DFT results

At the PET-OMAD-S (machine-learned potential) level, the (11-20) surface of Si3C [R3m] (6.6 Å film) shows a surface energy of 1.04 J m⁻². At the PET-OMAD-S (machine-learned potential) level, the tetragonal Re$_{2}$B (101) surface [I4/mcm, No. 140] (8.7 Å film) shows a surface energy of 3.38 J m⁻². At the GGA-PBE level, the alpha-quartz germanium dioxide (0001) surface (5.6 Å film) (remark: doubtful: it includes the strain energy of another functional's geometry) shows a surface energy of 1.68 J m⁻². According to GGA-PBE, the orthorhombic ordered In$_{0.5}$Al$_{0.5}$P (100) surface [Pmn2$_{1}$, No. 31] (4.0 Å film) (remark: doubtful: it includes the strain energy of another functional's geometry) has a surface energy of 0.58 J m⁻². According to GGA-PBEsol, the (110) surface of ZrGeSi [F222] (6.6 Å film) has a surface energy of 2.04 J m⁻². According to MACE-MPA-0 (machine-learned potential), the MnP-type nickel monosilicide (001) surface [Pnma, No. 62] (11.0 Å film) has a surface energy of 1.89 J m⁻². At the MEAM (force field) level, the rhombohedral PtNi (10-10) surface [R-3m, No. 166] (4.6 Å film) shows a surface energy of 1.92 J m⁻². At the GGA-PBE level, the rhombohedral zinc tin nitride (11-20) surface [R3m, No. 160] (8.5 Å film) shows a surface energy of 1.17 J m⁻². At the GGA-PBEsol level, the cubic W$_{3}$Fe (110) surface [Fm-3m, No. 225] (4.4 Å film) shows a surface energy of 3.09 J m⁻². According to LDA, the (0001) surface of Fe2Ni [P-3m1] (12.1 Å film) (remark: doubtful: it includes the strain energy of another functional's geometry) has a surface energy of 3.22 J m⁻². At the GGA-PBE level, the TlSe-type thallium indium ditelluride (101) surface (8.1 Å film) (remark: doubtful: it includes the strain energy of another functional's geometry) shows a surface energy of 0.31 J m⁻². According to GGA-PBEsol, the (11-20) surface of ScTaC2 [R-3m] (7.9 Å film) has a surface energy of 3.46 J m⁻². According to MACE-MPA-0 (machine-learned potential), the wolframite-type scandium tantalate (001) surface [P2/c, No. 13] (7.6 Å film) has a surface energy of 1.29 J m⁻². According to LDA, the tetragonal CuPd$_{3}$ (100) surface [I4/mmm, No. 139] (7.6 Å film) (remark: doubtful: it includes the strain energy of another functional's geometry) has a surface energy of 2.10 J m⁻². At the GGA-PBE level, the (11-20) surface of HfTaN2 [P-6m2] (6.0 Å film) (remark: doubtful: it includes the strain energy of another functional's geometry) shows a surface energy of 2.38 J m⁻². At the LDA level, the tetragonal Al$_{2}$NiMn (110) surface [P4/mmm, No. 123] (7.8 Å film) shows a surface energy of 2.14 J m⁻².